crystal	space group	case	theory	remark	result
tetragonal Y2InCu3	P4mm, #99	-	mBEEF	-	average DOS within approximately ±0.2 eV of the Fermi level 0.586 states/eV per atom
tetragonal Nb2Ti2GeSi	P4mm, #99	-	vdW-DF-cx	-	average DOS within approximately ±0.2 eV of the Fermi level 0.652 states/eV per atom
CsCl-type RhIn	-	-	r²SCAN+rVV10	-	average DOS within approximately ±0.2 eV of the Fermi level 0.588 states/eV per atom; Fermi velocity averaged over the Fermi surface 4.144 10⁵ m/s
cubic AuCaBi	-	-	PBEsol+SOC	-	average DOS within approximately ±0.2 eV of the Fermi level 0.110 states/eV per atom
W4AlC2As	P-6m2	-	BEEF-vdW	-	average DOS within approximately ±0.2 eV of the Fermi level 0.625 states/eV per atom
tetragonal Ba2MnZn2As2O2	I4/mmm, #139	under biaxial strain of -1% in the (001) plane	DFT (PBEsol)	-	average DOS within approximately ±0.2 eV of the Fermi level 0.352 states/eV per atom; spin polarization ratio near the Fermi energy -76.41 %; maximum local spin moment 3.717 Bohr magnetons; ΔE vs. the undeformed cell 0.882 meV/atom; mean in-plane stress σ∥ (positive = tensile) -0.817 GPa
cubic W6PtGa	Pm-3, #200	-	DFT (PBEsol)	doubtful	average DOS within approximately ±0.2 eV of the Fermi level 0.459 states/eV per atom
HfNiPtPd	Pmmm	-	LDA (VWN)	-	average DOS within approximately ±0.2 eV of the Fermi level 0.268 states/eV per atom; Fermi velocity averaged over the Fermi surface 2.647 10⁵ m/s
tetragonal Ba5In	P4/mmm, #123	under biaxial strain of +1.2% in the (100) plane	r2SCAN meta-GGA	-	average DOS within approximately ±0.2 eV of the Fermi level 1.426 states/eV per atom; ΔE vs. the undeformed cell 1.173 meV/atom; mean in-plane stress σ∥ (positive = tensile) 0.291 GPa
TiAl2	Cmcm	-	DFT (PBEsol)	-	average DOS within approximately ±0.2 eV of the Fermi level 0.730 states/eV per atom
Ti2Pt2NiCuAl2	P-4m2	at 10 GPa	HSE06 hybrid DFT	-	average DOS within approximately ±0.2 eV of the Fermi level 0.367 states/eV per atom
NbAl7	Fm-3m	-	HSE06 hybrid DFT	-	average DOS within approximately ±0.2 eV of the Fermi level 0.493 states/eV per atom